At the rev-vdW-DF2 level, the band of the antisymmetric C-H stretch of CH2 bonded to C and Ir (one mode per cell) at the reacting site after the step ZnEt* → Zn* + Et* (earlier: ZnEt2 dissociates at its bond to Et) on clean Ir(111) (slab model with a cell area of 1.0 nm²) (remark: such values missed their lab check in r2SCAN+rVV10; the product may have lower forms) shows a harmonic wavenumber of 2973 cm⁻¹.
According to rev-vdW-DF2, the band of the O-H stretch of weakly hydrogen-bonded OH bonded to Si (the lower in wavenumber of 2 such; one mode per cell) at the reacting site before the step O-H* + Ru(EtCp)(dmpd) → O-Ru(dmpd)* + EtCpH (dmpd = 2,4-dimethylpentadienyl) on α-cristobalite SiO2(101) with 4.9 single silanols per nm² (1.6 nm² cell) (remark: such values missed their lab check in r2SCAN+rVV10) has a harmonic wavenumber of 3540 cm⁻¹.
At the rev-vdW-DF2 level, Rh substituting for one Ru atom in the top layer of the Al/Ru-terminated RuAl(110) surface shows a height of Rh relative to the top atomic plane of the clean surface of -0.04 Å, an off-centre displacement of the rhodium atom of 0.02 Å, a closest rhodium–aluminum contact distance of 2.56 Å, a closest rhodium–ruthenium contact distance of 2.96 Å, a Bader effective charge of Rh of -1.66 e and a maximum host-atom displacement of 0.02 Å.
At the ωB97M-V/SMD//B3LYP-D4 level, OH⁻/N(CH3)4⁺ attack on the Si–O bond of Si(NH2)(OH)2–OSiH3 (SiON cluster model) in water (with 3 extra water molecules treated explicitly, 1 mol L⁻¹ preassembled etchant, via an associative pathway) (remark: this method missed its lab check) shows a largest free energy barrier at 25 °C measured from the reactants or any preceding minimum of 50.6 kJ/mol and a log10 k (Eyring, per bond, k in s⁻¹, 25 °C, 1 M preassociated etchant) of 3.9.
At the harmonic transition-state theory on RPBE//rev-vdW-DF2 level, the reaction Ta(NH2)I4* → Ta(NH2)I3* + I* on N-terminated ε-TaN(10-11) shows a 200 °C forward rate constant, log10(k/s⁻¹) of 11.7, a 300 °C forward rate constant, log10(k/s⁻¹) of 11.8, a 400 °C forward rate constant, log10(k/s⁻¹) of 11.9 and a lg(k_rev/s⁻¹) at 300 °C, site-normalised, unit coverages of 1.6.
At the HSE06-D3(BJ)//r²SCAN+rVV10 level, the etch step (*Ge)(*Si)GeF2 + HF(g) → (*Si)GeF3 + *GeH (HF breaking the Ge-Ge back bond; once the site has reacted with 1 HF) on dimerized Si0.5Ge0.5(100)-(2×1) with all dimer atoms singly capped by hydrogen (Ge centre, initial d(Ge–F) = 1.75, 1.77 Å, d(Ge–Si) = 2.39 Å, d(Ge–Ge) = 2.43 Å, breaking the bond initially 2.43 Å long, 1.22 nm² cell) (remark: its k-points omit Γ, so the gap may be too wide; one random arrangement of the alloy) shows a theoretical energy gap Eg of the thin slab with its surface states prior to the reaction of 2.13 eV, a HOMO level of the slab before the etch step (E_vac = 0) of -5.64 eV, an energy of the lowest unoccupied state of the initial slab, referenced to vacuum of -3.52 eV, a theoretical HOMO–LUMO gap of the thin slab at the transition state, including surface states of 1.81 eV and a theoretical electronic band gap of the product-adsorbed thin slab, with surface states included of 2.22 eV.
At the HSE06 level, a pair made of a Li atom occupying a Zn lattice site and a N atom occupying an O lattice site in IGZO (space group #10) (with an ordered cation distribution, O site with local environment 2 Ga + 2 Zn, mean neighbour distance 2.03 Å, net spin moment 1 μB when the charge is +3 and 2 μB when it is +2, in a metastable geometry when it is +3) (remark: it has rearranged away from the named sites; one charge is never the lowest (negative U); one charge would lose its carrier to a band; such barriers missed their lab check, and real ones can be far lower) shows a classical hole capture barrier at charge +2 from the configuration coordinate diagram of 0.39 eV.
At the PBEsol on HSE06 geometries level, a pair made of a Mg atom occupying a B lattice site and a N-on-B antisite in h-boron nitride (space group #194) (at the measured lattice, charge 0, spin 1/2, about C1 symmetry, nucleus: B with 3 N at 1.44 to 1.47 Å, 2.46 Å from the atom with the most spin) shows a ¹¹B isotropic HFCC of -0.17 MHz, an A_dip(¹¹B) (A∥ = A_iso + 2A_dip) of 2.60 MHz, a ¹¹B quadrupolar coupling constant CQ of 3.03 MHz and a Voronoi atomic spin population ρ of 0.051 electrons.
At the r²SCAN+rVV10 level, a short-circuited metal-ferroelectric-metal capacitor with (001)-oriented Pca21 Hf0.5Zr0.5O2 and RhAl(110) electrodes (8 cation layers, ordered cation arrangement, CsCl-type RhAl pseudomorphic to the film, single ferroelectric domain, abrupt junctions, P relative to centrosymmetric cubic fluorite) (remark: not checked against measurements) shows an electric field across the film thickness (negative when opposing the polarisation) of 4.0 MV/cm.
According to PBEsol ΔSCF on HSE06 geometries, a Si atom (bonded to 3 N at 1.73 to 1.78 Å and 1 Si at 2.44 Å; 1.4 Å from the defect's centre; 4.8 Å into the amorphous Si3N4 from the interface at the N face (000-1) of Al0.25Ga0.75N) at an N vacancy (charge +1; 5.3 Å into the amorphous Si3N4 from the interface at the N face (000-1) of Al0.25Ga0.75N) in a stack of Si3N4 on the polar faces of Al0.25Ga0.75N (remark: atoms' shifts narrowly missed their lab check; one small model of the interface; includes a wider rearrangement of the stack; the frozen core made Si's shifts 12% too large in test molecules) has a Si 2p core-level shift (CLS) referenced to the same atom in the defect-free cell of -0.34 eV, a ΔEB^initial(Si 2p) vs. the same atom without the defect of 0.06 eV and a contribution of final-state screening to the silicon 2p XPS shift compared with the same atom without the defect of -0.40 eV.
At the PBEsol ΔSCF on r²SCAN geometries level, a pair made of a Ga atom occupying a Si lattice site and a Ti atom occupying a Si lattice site in 4H-silicon carbide (space group #186) (4H polytype, charge -1, on the Si site with 4 C at 1.89 to 1.90 Å and the Si site with 4 C at 1.88 to 1.89 Å, atom: Ga with 4 C at 2.00 to 2.01 Å, part of the defect) (remark: such values missed their lab check, which had only other elements) shows a Ga 2p core-level shift with respect to Ga_Si in the -1 charge state of 0.09 eV.
According to optB88-vdW//rev-vdW-DF2, the overall Ni(s) deposition reaction from NiCl2(g) and HCHO(g), releasing CO(g) and 2 HCl(g) (remark: this method missed its lab check, putting depositions too far uphill) has an electronic energy of reaction of -0.90 eV, a free energy change of the reaction at 200 °C, 1 bar of each gas of -1.53 eV, a free energy change of the reaction at 300 °C, 1 bar of each gas of -1.63 eV and a free energy change of the reaction at 400 °C, 1 bar of each gas of -1.73 eV.